Simulation summary

Task: estimate the r2SCAN+rVV10 with HSE06 band edges result for a lithium interstitial ($\mathrm{Li_{i}}$) in PtS$_2$ [No. 166].
Answer: zero phonon line (hole capture at charge 0) 1.36 eV, relaxation energy (hole capture at charge 0) 0.15 eV, mean phonon energy (hole capture at charge 0) 40 meV, lower bound on the Huang Rhys factor (hole capture at charge 0) 3.8, classical barrier to nonradiative capture (hole capture at charge 0) 2.41 eV and emission peak if radiative (hole capture at charge 0) 1.21 eV